compound	system	theory	transition-state entropy at 298 K and 1 bar (relative to the separated reactants, doublet path, step 2 of 2) [J/(mol K)]	zero-point contribution to the transition-state enthalpy (relative to the separated reactants, doublet path, step 2 of 2) [kJ/mol]
the gas-phase protolysis Co(EtCp)2 + HI → Co(EtCp)I + EtCpH	EtCpH: 1-ethylcyclopentadiene	ωB97X-D3(BJ)	-160.1	20.1